Relaxed structures from a DFT study of Zn on Hf's site near the interface of amorphous HfO2 on amorphous In3GaZn2O8

They can include metastable forms and reference structures, such as a clean host or a free molecule. Learned potentials proposed many of the starting structures, and made any amorphous part.

A periodic cell (Ga10Hf39In30O160Zn21, charge +1, net moment 1 μB), relaxed in HSE06:
260
Lattice="11 0 0 0 11 0 0 0 26.6804" pbc="T T T"
O 7.87 1.27 0.2
In 1.688 9.287 0.255
O 4.408 5.834 0.39
O 6.077 8.506 0.35
O 4.921 0.245 0.513
Ga 0.841 4.122 0.716
O 3.433 8.311 0.705
O 10.431 5.473 0.866
In 9.705 1.842 1.022
Zn 4.868 2.105 1.104
O 0.297 7.839 1.148
O 7.066 5.334 1.451
Zn 6.837 7.323 1.702
In 9.8 9.351 1.807
O 1.908 5.117 1.929
In 4.783 9.536 1.879
O 0.789 10.269 1.929
Zn 7.149 0.686 1.964
O 0.548 2.69 1.951
In 3.634 6.553 2.13
O 8.675 7.588 2.261
O 9.096 0.236 2.413
In 1.776 1.035 2.376
In 8.9 5.244 2.386
Ga 0.697 6.481 2.398
O 3.465 2.228 2.466
Zn 5.963 4.243 2.569
O 6.217 2.359 2.68
O 9.102 3.157 2.805
O 5.265 7.681 2.898
O 3.179 10.46 2.996
Zn 3.003 3.895 3.334
O 2.073 7.377 3.251
O 5.956 10.69 3.254
O 4.557 5.093 3.493
O 10.523 5.84 3.648
Zn 4.424 0.932 3.763
In 1.602 9.262 3.774
O 10.384 9.144 3.943
Zn 7.688 2.438 4.024
In 10.955 3.503 4.046
O 7.858 5.59 4.248
O 0.635 1.298 4.257
In 9.888 0.122 4.512
In 9.133 7.443 4.519
O 1.83 4 4.811
In 5.663 6.635 4.767
O 7.197 8.098 4.946
O 7.973 0.698 4.957
In 6.63 9.98 5.247
O 3.488 1.293 5.394
O 7.048 3.098 5.741
O 9.768 3.677 5.679
O 3.744 6.926 5.718
O 1.839 9.338 5.806
Ga 8.055 4.67 5.883
In 1.539 1.104 6.238
O 4.726 9.732 6.21
In 2.569 5.265 6.295
O 6.272 5.514 6.378
O 10.636 0.055 6.491
O 9.845 7.883 6.452
Ga 3.339 8.504 6.565
Ga 4.252 0.416 6.846
Zn 5.481 3.597 6.915
Zn 0.223 9.155 6.93
In 7.599 1.424 7.015
O 7.387 10.364 7.177
O 5.53 1.577 7.394
O 3.804 4.247 7.536
O 8.77 5.295 7.486
O 0.979 5.523 7.522
In 10.552 3.967 7.69
O 2.743 0.286 7.858
O 0.855 2.244 7.893
Ga 9.13 7.045 7.89
O 9.084 2.304 8.088
Zn 6.374 6.044 8.198
O 2.857 8.112 8.292
In 10.319 0.579 8.561
O 7.53 7.562 8.722
O 6.32 4.074 8.825
O 0.46 9.751 8.818
Zn 1.453 6.739 9.011
In 7.013 9.652 9.069
O 10.371 7.033 9.262
Zn 5.393 1.305 9.411
Zn 2.119 1.96 9.356
In 2.604 9.801 9.515
In 4.303 4.464 9.584
O 4.988 10.377 9.564
O 7.272 1.247 9.688
O 9.025 10.042 9.712
In 8.012 3.365 9.756
O 10.033 4.234 9.797
O 5.272 6.413 9.838
O 3.974 2.451 9.89
Ga 10.48 8.8 10.242
O 2.656 5.667 10.26
O 10.416 1.194 10.515
O 2.292 0.455 10.714
O 1.282 8.032 10.699
Ga 9.794 5.91 10.769
In 7.009 7.056 10.98
In 3.784 7.189 11.125
O 6.625 9.069 11.141
In 8.503 0.576 11.222
O 1.643 2.97 11.18
O 8.007 5.266 11.159
O 9.152 7.663 11.328
O 3.539 9.147 11.54
Ga 5.143 10.123 11.532
In 10.603 3.026 11.578
Zn 0.747 0.382 11.845
O 8.502 2.697 11.758
In 3.552 1.917 11.921
O 4.043 4.07 12.097
In 2.026 4.787 12.109
O 10.794 9.688 12.085
O 5.413 0.88 12.205
O 10.866 5.232 12.165
O 5.41 6.743 12.538
In 1.314 8.319 12.777
Zn 8.05 4.208 12.899
O 8.053 10.705 13.006
In 9.122 8.801 13.087
O 10.83 1.528 13.154
O 2.598 6.598 13.173
Ga 4.977 5.092 13.268
O 2.61 1.006 13.556
O 5.195 9.855 13.645
O 6.397 4.095 13.796
O 10.697 7.488 13.861
O 1.234 3.939 13.954
Zn 5.876 8.053 13.95
O 7.735 7.778 14.134
Hf 6.365 0.406 14.197
Zn 3.369 10.362 14.321
O 9.184 4.616 14.422
Hf 10.97 5.58 14.372
Zn 9.787 0.75 14.673
Hf 1.195 2.037 14.688
O 2.224 8.767 14.66
O 4.324 5.291 15.006
O 5.221 1.922 15.087
Hf 3.14 6.992 15.333
O 8.092 0.418 15.386
O 0.489 10.97 15.393
Zn 8.292 6.698 15.569
O 4.903 7.962 15.642
O 10.441 2.455 15.662
Hf 5.837 3.888 15.767
O 1.488 5.924 15.824
O 5.852 10.746 16.146
O 2.47 2.387 16.236
O 10.018 5.941 16.267
O 3.108 10.729 16.276
O 7.505 2.79 16.384
Hf 9.255 3.874 16.445
O 6.978 5.419 16.411
Hf 1.365 9.751 16.665
Hf 4.358 1.195 16.83
O 7.68 7.877 17.103
Hf 5.849 8.904 17.16
Hf 7.828 0.902 17.305
O 2.517 7.83 17.285
O 4.702 3.377 17.35
O 10.81 8.279 17.389
O 0.14 4.104 17.618
Hf 0.654 6.406 17.643
O 9.516 10.668 17.697
Hf 2.018 3.294 17.927
O 8.643 4.646 18.25
O 5.979 1.259 18.308
O 9.261 2.06 18.28
Hf 7.093 6.015 18.38
O 5.326 7.379 18.4
Hf 9.069 8.796 18.364
O 7.247 10.009 18.423
O 4.532 9.891 18.469
O 1.3 10.677 18.477
O 3.383 1.869 18.675
O 2.181 5.169 18.705
O 0.903 2.128 19.16
Hf 10.502 0.552 19.26
Hf 3.614 8.142 19.327
Hf 5.267 2.982 19.43
O 5.975 4.817 19.381
Hf 10.069 3.672 19.452
O 10.695 5.882 19.536
O 8.337 7.194 19.577
O 1.515 7.716 19.753
Hf 5.928 10.7 19.933
O 10.063 9.445 20.032
Hf 2.538 0.646 20.088
O 6.828 2.413 20.545
Hf 1.558 5.778 20.625
O 3.64 6.541 20.587
O 4.558 0.996 20.715
O 2.783 9.694 20.7
O 9.838 1.95 20.756
O 8.744 4.497 20.772
O 5.174 9.034 20.83
O 0.676 0.172 21.018
O 0.52 3.99 21.049
O 4.269 3.612 21.109
O 7.559 10.687 21.079
Hf 9.348 6.347 21.166
Hf 0.786 9.066 21.221
O 2.349 1.873 21.74
O 0.171 6.991 21.914
Hf 7.608 3.354 22.019
Hf 0.375 2.124 22.082
Hf 4.437 5.431 22.113
O 8.128 7.628 22.259
O 6.46 5.027 22.409
O 2.333 5.607 22.525
Hf 8.232 9.635 22.49
Hf 4.197 2.125 22.646
Hf 4.164 9.074 22.59
O 2.128 8.546 22.817
O 10.259 9.435 22.817
O 4.266 0.041 23.132
O 8.91 5.302 23.096
O 4.883 7.185 23.136
O 6.28 2.216 23.355
O 8.989 2.514 23.369
O 6.341 9.325 23.366
O 4.13 4.048 23.623
Hf 7.238 6.431 23.724
O 0.559 0.677 23.757
O 0.524 3.231 23.811
Hf 1.5 6.886 23.785
O 8.527 10.85 24.223
O 6.737 8.444 24.427
O 3.22 1.84 24.532
Hf 9.829 4.152 24.505
Hf 10.444 10.273 24.697
Hf 7.575 1.698 24.826
O 0.028 5.907 24.848
O 3.921 9.14 24.827
O 5.816 5.815 25.093
O 2.963 6.402 25.065
Hf 4.072 0.1 25.208
O 0.55 8.514 25.236
Hf 1.216 1.869 25.288
O 6.141 0.16 25.351
O 8.083 3.593 25.426
O 8.427 6.469 25.437
Hf 3.876 4.44 25.563
Hf 4.678 7.457 25.69
Zn 7.359 9.608 25.97
O 10.763 0.604 26.218
O 10.651 3.155 26.212
Hf 10.118 7.109 26.199
O 2.302 0.184 26.267
O 2.207 3.558 26.264
O 5.289 3.267 26.372
Zn 6.786 4.65 26.355
O 9.253 9.124 26.359

A periodic cell (Ga10Hf39In30O160Zn21), relaxed in HSE06:
260
Lattice="11 0 0 0 11 0 0 0 26.6804" pbc="T T T"
O 7.901 1.205 0.146
O 6.056 8.493 0.185
In 1.722 9.296 0.255
O 4.359 5.827 0.387
O 4.978 0.215 0.679
O 3.434 8.283 0.744
Ga 0.843 4.101 0.778
In 9.681 1.843 1.003
O 10.57 5.477 1.021
Zn 4.913 2.088 1.129
O 0.383 7.861 1.155
O 7.046 5.262 1.461
Zn 6.843 7.253 1.466
O 8.773 7.485 1.654
Zn 7.064 0.626 1.841
In 9.769 9.398 1.764
O 0.588 2.604 1.933
In 4.807 9.517 1.896
O 0.752 10.266 1.938
In 1.933 0.97 1.967
O 1.952 5.075 2.017
In 3.642 6.531 2.177
O 9.046 0.245 2.42
In 8.909 5.27 2.384
Ga 0.716 6.472 2.423
O 3.503 2.22 2.491
O 6.28 2.345 2.649
Zn 5.948 4.208 2.585
O 9.151 3.177 2.81
O 5.358 7.639 2.811
O 3.163 10.432 2.966
O 2.087 7.386 3.286
O 5.945 10.676 3.318
Zn 3.002 3.855 3.363
O 4.572 5.079 3.534
O 10.481 5.99 3.69
In 1.571 9.292 3.735
Zn 4.362 0.871 3.77
O 10.307 9.108 3.901
Zn 7.709 2.392 3.984
In 10.988 3.347 4.038
O 7.876 5.629 4.246
O 0.618 1.268 4.29
In 9.898 0.102 4.502
In 5.748 6.631 4.717
In 9.227 7.415 4.664
O 1.817 3.985 4.835
O 7.284 8.127 4.855
O 8.004 0.703 4.984
In 6.652 9.985 5.238
O 3.496 1.293 5.419
O 7.069 3.105 5.715
O 9.804 3.701 5.665
O 3.805 6.929 5.695
O 1.845 9.334 5.777
Ga 8.092 4.663 5.865
In 1.54 1.093 6.222
O 4.747 9.73 6.221
In 2.597 5.28 6.264
O 6.321 5.541 6.372
O 10.635 0.025 6.516
Ga 3.355 8.501 6.528
O 9.887 7.917 6.554
Ga 4.268 0.417 6.854
Zn 5.512 3.61 6.89
In 7.616 1.426 6.999
Zn 0.292 9.169 6.98
O 7.387 10.36 7.183
O 5.549 1.585 7.396
O 3.842 4.273 7.516
O 8.809 5.303 7.472
O 1.016 5.521 7.519
In 10.582 3.968 7.677
O 2.756 0.284 7.867
O 0.864 2.235 7.896
Ga 9.15 7.035 7.948
O 9.091 2.31 8.084
Zn 6.374 6.053 8.195
O 2.85 8.119 8.26
In 10.328 0.579 8.562
O 7.542 7.553 8.749
O 6.339 4.082 8.822
O 0.493 9.761 8.865
Zn 1.48 6.732 9.006
In 7.032 9.655 9.075
Zn 2.138 1.942 9.348
O 10.406 7.021 9.298
Zn 5.41 1.311 9.405
In 2.641 9.799 9.515
In 4.315 4.467 9.566
O 5.005 10.382 9.571
O 7.286 1.242 9.7
O 9.043 10.035 9.72
In 8.029 3.361 9.75
O 10.043 4.233 9.798
O 5.276 6.418 9.846
O 3.987 2.456 9.89
O 2.668 5.654 10.262
Ga 10.508 8.8 10.261
O 10.427 1.189 10.518
O 2.315 0.452 10.722
O 1.322 8.02 10.718
Ga 9.804 5.902 10.787
In 7.013 7.055 10.997
In 3.78 7.181 11.143
In 8.518 0.572 11.232
O 1.65 2.962 11.184
O 8.014 5.264 11.17
O 6.645 9.074 11.15
O 9.163 7.66 11.335
O 3.57 9.147 11.544
Ga 5.163 10.126 11.538
In 10.612 3.019 11.582
Zn 0.765 0.378 11.845
O 8.511 2.695 11.758
In 3.562 1.914 11.924
O 4.046 4.061 12.113
In 2.033 4.777 12.115
O 10.808 9.681 12.088
O 5.423 0.877 12.219
O 10.875 5.224 12.176
O 5.413 6.744 12.552
In 1.319 8.308 12.792
Zn 8.046 4.199 12.905
O 8.067 10.704 13.018
In 9.125 8.799 13.09
O 10.833 1.512 13.156
O 2.607 6.589 13.175
Ga 4.977 5.091 13.278
O 2.613 0.999 13.557
O 5.208 9.856 13.676
O 6.39 4.079 13.798
O 10.697 7.479 13.867
O 1.237 3.929 13.96
Zn 5.876 8.049 13.981
O 7.736 7.748 14.106
Hf 6.366 0.411 14.217
Zn 3.373 10.365 14.336
O 9.189 4.595 14.421
Hf 10.968 5.567 14.379
Zn 9.79 0.735 14.69
Hf 1.194 2.026 14.693
O 2.236 8.761 14.659
O 4.324 5.296 15.014
O 5.205 1.914 15.097
O 8.087 0.42 15.394
Hf 3.137 6.994 15.351
O 0.495 10.957 15.401
Zn 8.291 6.71 15.571
O 10.44 2.444 15.656
O 4.897 7.97 15.67
Hf 5.826 3.879 15.773
O 1.484 5.919 15.826
O 2.459 2.371 16.245
O 5.868 10.767 16.192
O 10.005 5.937 16.266
O 3.118 10.718 16.29
O 7.487 2.783 16.381
Hf 9.248 3.856 16.45
O 6.973 5.423 16.386
Hf 1.37 9.745 16.69
Hf 4.349 1.201 16.862
O 7.646 7.918 17.071
Hf 5.82 8.924 17.201
Hf 7.798 0.897 17.321
O 4.678 3.368 17.343
O 2.5 7.834 17.285
O 10.801 8.283 17.39
O 0.133 4.102 17.609
Hf 0.64 6.404 17.647
O 9.485 10.674 17.686
Hf 2.015 3.304 17.928
O 9.255 2.069 18.243
O 8.622 4.628 18.242
O 5.962 1.266 18.346
Hf 7.082 6.015 18.349
O 5.309 7.399 18.437
Hf 9.048 8.796 18.357
O 4.499 9.899 18.516
O 7.225 10.009 18.499
O 1.295 10.67 18.491
O 3.371 1.88 18.697
O 2.169 5.181 18.71
O 0.905 2.132 19.146
Hf 10.493 0.558 19.247
O 5.942 4.826 19.317
Hf 3.6 8.162 19.376
Hf 5.254 2.998 19.457
Hf 10.048 3.663 19.451
O 10.693 5.874 19.517
O 8.381 7.155 19.477
O 1.499 7.74 19.771
O 10.018 9.477 20.03
Hf 5.898 10.702 20.01
Hf 2.502 0.695 20.132
O 6.826 2.497 20.55
Hf 1.522 5.787 20.639
O 3.598 6.552 20.617
O 9.836 1.935 20.701
O 4.527 1.027 20.753
O 8.742 4.495 20.778
O 2.743 9.727 20.762
O 5.102 9.041 20.909
O 0.638 0.188 21.026
O 4.243 3.651 21.136
O 0.486 3.993 21.055
Hf 9.332 6.336 21.146
Hf 0.729 9.089 21.228
O 7.407 10.695 21.264
O 2.301 1.904 21.781
O 0.134 6.979 21.907
O 8.081 7.665 21.978
Hf 0.287 2.157 22.125
Hf 7.521 3.479 22.064
Hf 4.347 5.443 22.152
O 6.357 5.185 22.302
O 2.261 5.63 22.55
Hf 3.986 9.142 22.617
Hf 8.261 9.585 22.564
Hf 4.178 2.126 22.685
O 2.038 8.566 22.846
O 10.282 9.384 22.837
O 8.742 5.405 23.146
O 4.272 0.035 23.161
O 9.027 2.637 23.237
O 4.884 7.303 23.164
O 6.242 2.31 23.296
Hf 7.041 6.723 23.541
O 4.088 4.064 23.657
O 0.604 0.699 23.761
O 0.501 3.281 23.848
Hf 1.386 6.892 23.83
O 7.035 8.77 23.954
O 8.678 10.974 24.129
Hf 9.716 4.206 24.535
O 3.251 1.818 24.597
Hf 10.485 10.287 24.724
Hf 7.551 1.596 24.752
O 10.947 5.977 24.906
O 3.878 9.199 24.883
O 2.905 6.392 25.049
O 6.188 0.182 25.102
O 5.873 5.942 25.098
O 8.337 7.034 25.22
Hf 4.217 0.136 25.327
Hf 1.202 1.935 25.269
O 0.6 8.545 25.27
O 8.026 3.455 25.394
Hf 3.834 4.426 25.599
Hf 4.576 7.446 25.722
Zn 7.3 9.59 25.746
O 8.6 5.778 25.871
O 10.852 0.64 26.221
O 10.613 3.206 26.237
O 2.193 3.557 26.307
Zn 6.779 4.608 26.303
O 9.3 9.266 26.31
O 5.247 3.283 26.397
Hf 10.074 7.176 26.374
O 2.395 0.3 26.529

A periodic cell (Ga10Hf39In30O160Zn21), relaxed in HSE06:
260
Lattice="11 0 0 0 11 0 0 0 26.6804" pbc="T T T"
O 7.934 1.267 0.118
O 6.077 8.513 0.308
In 1.699 9.298 0.262
O 4.417 5.857 0.397
O 5.021 0.241 0.721
Ga 0.807 4.121 0.728
O 3.425 8.309 0.719
O 10.408 5.458 0.856
In 9.709 1.806 1.031
O 0.285 7.827 1.148
Zn 4.858 2.122 1.155
O 7.085 5.327 1.416
Zn 6.827 7.309 1.636
Zn 7.016 0.666 1.813
In 9.753 9.351 1.778
O 0.574 2.635 1.911
O 1.879 5.122 1.944
In 4.773 9.535 1.922
O 0.732 10.251 1.914
In 1.882 0.977 2.038
In 3.611 6.566 2.133
O 8.648 7.594 2.241
O 9.004 0.214 2.382
In 8.899 5.222 2.391
Ga 0.684 6.497 2.426
O 3.469 2.226 2.518
O 6.287 2.403 2.607
Zn 5.958 4.272 2.55
O 9.142 3.138 2.812
O 5.276 7.67 2.883
O 3.123 10.444 2.989
Zn 2.98 3.89 3.338
O 2.059 7.404 3.264
O 5.902 10.709 3.352
O 4.54 5.094 3.482
O 10.485 5.883 3.654
Zn 4.324 0.873 3.806
In 1.545 9.297 3.767
O 10.348 9.145 3.935
Zn 7.667 2.385 3.984
In 10.966 3.391 4.045
O 7.82 5.572 4.229
O 0.61 1.274 4.253
In 9.871 0.125 4.479
In 9.109 7.442 4.5
O 1.803 4.014 4.807
In 5.657 6.622 4.757
O 7.976 0.69 4.971
O 7.182 8.083 4.98
In 6.608 9.974 5.252
O 3.457 1.29 5.449
O 7.035 3.081 5.716
O 9.767 3.679 5.67
O 3.731 6.918 5.715
O 1.815 9.351 5.808
Ga 8.048 4.648 5.859
In 1.504 1.055 6.224
O 4.704 9.722 6.245
In 2.553 5.26 6.289
O 6.256 5.494 6.37
O 9.832 7.859 6.446
O 10.594 0.029 6.495
Ga 3.314 8.497 6.555
Ga 4.233 0.406 6.882
Zn 5.471 3.584 6.895
Zn 0.191 9.143 6.922
In 7.592 1.418 6.991
O 7.367 10.358 7.184
O 5.524 1.569 7.404
O 3.795 4.236 7.525
O 8.746 5.274 7.478
O 0.969 5.501 7.531
In 10.538 3.947 7.677
O 2.72 0.273 7.89
O 0.832 2.217 7.887
Ga 9.116 7.022 7.879
O 9.062 2.293 8.087
Zn 6.371 6.023 8.188
O 2.834 8.094 8.284
In 10.298 0.566 8.555
O 7.52 7.544 8.723
O 6.308 4.06 8.826
O 0.437 9.734 8.819
Zn 1.441 6.724 9.006
In 6.999 9.636 9.067
Zn 2.117 1.921 9.333
O 10.354 7.016 9.258
Zn 5.392 1.298 9.415
In 2.579 9.774 9.518
In 4.292 4.449 9.567
O 4.986 10.369 9.573
O 7.263 1.245 9.715
O 9.005 10.028 9.72
In 8.001 3.347 9.757
O 10.02 4.216 9.792
O 5.263 6.399 9.835
O 3.962 2.437 9.887
Ga 10.461 8.784 10.235
O 2.649 5.651 10.255
O 10.403 1.178 10.512
O 2.283 0.432 10.723
O 1.272 8.02 10.69
Ga 9.783 5.89 10.762
In 7 7.039 10.973
In 3.78 7.166 11.13
O 6.618 9.053 11.148
In 8.496 0.56 11.233
O 1.634 2.95 11.173
O 7.996 5.248 11.162
O 9.141 7.644 11.327
O 3.534 9.126 11.538
Ga 5.135 10.109 11.536
In 10.597 3.009 11.575
Zn 0.732 0.365 11.838
O 8.501 2.684 11.768
In 3.54 1.901 11.915
O 4.038 4.052 12.101
In 2.021 4.766 12.1
O 10.78 9.671 12.076
O 5.402 0.868 12.215
O 10.86 5.217 12.156
O 5.408 6.727 12.543
In 1.311 8.308 12.764
Zn 8.042 4.193 12.905
O 8.053 10.693 13.023
In 9.116 8.783 13.084
O 10.826 1.504 13.155
O 2.591 6.58 13.154
Ga 4.968 5.075 13.273
O 2.613 0.996 13.561
O 5.194 9.841 13.646
O 6.392 4.089 13.811
O 10.696 7.474 13.85
O 1.227 3.915 13.943
Zn 5.871 8.038 13.957
O 7.732 7.77 14.143
Hf 6.356 0.399 14.207
Zn 3.368 10.353 14.324
O 9.188 4.594 14.42
Hf 10.97 5.565 14.359
O 2.23 8.76 14.63
Zn 9.786 0.724 14.682
Hf 1.192 2.017 14.688
O 4.316 5.287 15.007
O 5.225 1.922 15.103
Hf 3.129 6.995 15.327
O 8.083 0.431 15.4
O 0.487 10.946 15.4
Zn 8.298 6.701 15.583
O 10.442 2.437 15.66
O 4.901 7.951 15.652
Hf 5.828 3.897 15.785
O 1.49 5.898 15.799
O 5.837 10.736 16.143
O 2.469 2.365 16.234
O 10.025 5.94 16.249
O 3.108 10.716 16.281
O 7.501 2.806 16.4
Hf 9.271 3.863 16.444
O 6.963 5.437 16.414
Hf 1.371 9.743 16.693
Hf 4.353 1.188 16.839
O 7.687 7.886 17.11
O 2.47 7.824 17.236
Hf 5.849 8.902 17.165
Hf 7.833 0.92 17.32
O 4.667 3.385 17.353
O 10.8 8.28 17.407
O 0.166 4.113 17.602
Hf 0.667 6.407 17.622
O 9.515 10.685 17.716
Hf 2.053 3.308 17.917
O 8.671 4.673 18.232
O 5.977 1.267 18.309
O 9.284 2.09 18.251
Hf 7.115 6.023 18.381
O 5.338 7.397 18.425
Hf 9.069 8.809 18.385
O 7.242 10.019 18.42
O 4.536 9.899 18.476
O 1.305 10.684 18.493
O 3.393 1.868 18.686
O 2.2 5.184 18.7
O 0.927 2.153 19.152
Hf 10.52 0.578 19.259
O 5.982 4.82 19.344
Hf 10.095 3.696 19.444
Hf 3.67 8.17 19.416
Hf 5.273 2.995 19.451
O 10.731 5.907 19.521
O 8.352 7.208 19.582
O 1.579 7.749 19.785
Hf 5.921 10.715 19.934
Hf 2.539 0.693 20.129
O 10.062 9.457 20.06
O 6.87 2.454 20.507
Hf 1.587 5.795 20.627
O 3.677 6.526 20.61
O 4.573 1.019 20.737
O 9.854 1.973 20.72
O 8.756 4.53 20.741
O 2.793 9.75 20.747
O 5.147 9.042 20.847
O 0.669 0.205 21.03
O 4.309 3.638 21.144
O 0.518 4.013 21.056
O 7.562 10.692 21.051
Hf 9.382 6.359 21.169
Hf 0.808 9.091 21.243
O 2.347 1.912 21.772
O 0.206 7.003 21.904
Hf 7.615 3.4 22.008
Hf 0.348 2.149 22.107
Hf 4.444 5.457 22.178
O 8.183 7.63 22.259
O 6.474 5.095 22.404
Hf 8.286 9.639 22.444
O 2.334 5.614 22.536
Hf 4.21 2.14 22.694
Hf 4.163 9.149 22.654
O 10.319 9.414 22.817
O 2.142 8.578 22.85
O 8.939 5.317 23.078
O 4.271 0.089 23.188
O 4.796 7.233 23.223
O 6.304 2.286 23.276
O 9.077 2.55 23.274
O 6.39 9.285 23.268
O 4.124 4.061 23.662
Hf 7.288 6.449 23.749
O 0.607 0.683 23.773
O 0.569 3.248 23.833
Hf 1.51 6.901 23.794
O 8.612 10.878 24.123
O 6.789 8.47 24.38
Hf 9.837 4.149 24.498
O 3.266 1.841 24.618
Hf 10.471 10.271 24.693
Hf 7.588 1.639 24.754
O 0.03 5.928 24.842
O 3.955 9.229 24.904
O 5.834 5.832 25.091
O 2.944 6.417 25.096
O 6.219 0.236 25.163
Hf 4.242 0.165 25.34
Hf 1.248 1.885 25.298
O 8.057 3.592 25.323
O 0.586 8.531 25.254
O 8.445 6.443 25.447
Hf 3.864 4.457 25.604
Hf 4.68 7.471 25.679
Zn 7.296 9.709 25.924
O 10.845 0.572 26.224
O 10.634 3.136 26.202
Hf 10.125 7.117 26.205
O 2.189 3.588 26.286
Zn 6.798 4.612 26.328
O 9.236 9.133 26.308
O 5.26 3.285 26.415
O 2.407 0.314 26.537
